Calculated properties

Formula, Space group, System, Theory, Remark, Result, lab value
Nd₂WO₆, P2₁2₁2₁, -, r²SCAN+U, -, E_f -3.2 eV/atom, Nd2WO6 (C2/c): formation enthalpy -2831 kJ/mol
CsNdCuTe3, Cmcm, -, optB86b-vdW, -, DOS at E_F 0.67 per eV per atom, -
Li₃Rh₂Ge, P3̄m1, -, r²SCAN, -, shear elastic modulus 42 GPa; Young's modulus (Y) 108 GPa, -
NdLuSc₂O₆, Pmn2₁, -, r²SCAN, -, theoretical density 6.74 g/cc; energy above the convex hull of competing phases 29 meV/atom, -
MgPd₂Sn, Fm3̄m, spin-orbit: if heavy, "the Boltzmann equation for a metal (on r²SCAN's electron-phonon coupling, with PBEsol's spin-orbit correction)", -, "intrinsic (phonon-limited) resistivity ρ at 300 K 10.23 micro-ohm cm; lowest principal value of ρ_e-ph at 300 K from r2SCAN with any correction for spin-orbit interaction 10.23 micro-ohm cm; resistivity anisotropy ρ_max/ρ_min (r2SCAN, with any spin-orbit correction) 1.00; electron λ_mfp (300 K, r2SCAN, any SOC correction applied) 10.8 nm; r2SCAN Drude scattering time τ of electrons at 300 K, including any SOC correction 8.4 fs; electrical resistivity of a square nanowire 8 nm wide at 300 K (r2SCAN, with any SOC correction) 23.8 micro-ohm cm", -
Zr3O2, Amm2, -, r²SCAN, -, mean atomic volume 15 Å3/atom, -
MoSe2, P-6m2, (10-13) surface, r²SCAN+rVV10, may be polar, surface energy σ 1.2 J m⁻², -
ordered Hf₀.₃Ti₀.₇O₂, P2/c, -, "HSE06, on the structure from HSEsol", -, ion-clamped dielectric constant from the HSE06 hybrid functional 5.32, -